Simulation summary

r2SCAN+rVV10 gives TiO2:Mg (rutile, 1 Mg_Ti + 1 V_O in 8 f.u.) (most energetically favorable configuration examined, (001) film with 0% biaxial misfit strain, symmetry Cm) (remark: not checked against measurements) a calculated energy band gap of 2.58 eV. HSE06 ΔSCF on r2SCAN+rVV10 geometries gives an F atom (in F5Mo; bonded to Mo; one of 5 alike) of reacted MoF6 (split into CH3F5Mo (with CH3 from the slab, with no bond to the surface) and F (on Si)) on amorphous SiO2 with 2.1 OSiMe3 and 2.1 OH per nm² (surface coverage 0.69 nm⁻²) (remark: its lab check passed, but had no case like this; one small patch, and a learned potential made the glass; the surface is metastable, as it has a lower form; other products may be lower; less sure, as electrons probably drifted into a level that the hole pulls down) a F 1s core-level binding energy (CLBE, from the surface's pre-adsorption vacuum level, aligned to one measured peak) of 690.64 eV. DFT-HSE06 gives a vacancy of Al next to interstitial H in wurtzite AlN in P63mc (charge +1, spin 3/2, about Cs symmetry, nucleus: N with 4 Al at 1.89 Å, 2.88 Å from the atom with the most spin, mean of 2 alike) (remark: a state with opposed spins is lower; the ground state is unsure) a principal component of A(¹⁴N) with the smallest absolute value of 0.36 MHz, an intermediate-magnitude principal value of the ¹⁴N hyperfine tensor of 0.39 MHz, a ¹⁴N HFC tensor principal value of greatest magnitude of 2.99 MHz and a core spin-polarisation contribution to the ¹⁴N Fermi contact term of -0.80 MHz. PBEsol on rescaled r2SCAN geometries gives a pair of nitrogen interstitials in CuAl2 in I4/mcm (θ phase, 96-atom host supercell, pair separation 2.69 Å, 2 common host neighbors, each N coordinated by 4 Al) (remark: not checked against measurements) a binding energy of the complex (positive if association is favoured) of -0.224 eV. r2SCAN ΔSCF on HSE06 geometries predicts that an O atom (bonded to 2 Si at 1.62 to 1.69 Å with an angle of 120°; 3.3 Å from the defect's centre; 0.5 Å into the Si from the interface) at a Si dangling bond (backed by three Si, a model of the Pb1 centre) (charge +1; 1.4 Å into the Si from the interface) in a stack of SiO2 on Si(001) under 1.5% biaxial tension (remark: atoms' shifts narrowly missed their lab check; one small model of the interface) has an O 1s core-level shift relative to the same atom in the defect-free structure of 0.39 eV. scalar-relativistic CCSD(T) predicts that a two-atom system of uncharged K and Mo in free space (zero of energy at infinitely separated atoms, lowest electronic state obtained) (remark: not checked against measurements) has an interatomic potential energy U(r) at r = 0.8 Å of 316.3 eV, an interatomic potential energy U(r) at r = 0.9 Å of 195.6 eV, an interatomic potential energy U(r) at r = 1 Å of 125.7 eV, an interatomic potential energy U(r) at r = 1.1 Å of 83.37 eV, an interatomic potential energy U(r) at r = 1.2 Å of 55.86 eV and an interatomic potential energy U(r) at r = 1.3 Å of 38.05 eV. ωB97X-D3(BJ) gives gaseous W(CO)4 (name: tetracarbonyltungsten) a Hirshfeld charge on W of 0.29 e, a lowest sum of C and O Hirshfeld charges within one carbonyl ligand of -0.12 e and a highest sum of the C and O Hirshfeld charges within one carbonyl ligand of -0.03 e. DFT-r2SCAN gives H at the asymmetric 104° grain boundary (2 -3 5)/(-1 0 -1) in MnP-type NiSi (lowest arrangement found, 3.16 solute atoms per nm²) (remark: not checked against measurements; the solute changed the boundary's structure; may depend on the cell's size) an average segregation energy per solute atom relative to the most stable site in bulk NiSi (negative if bound) of -0.69 eV.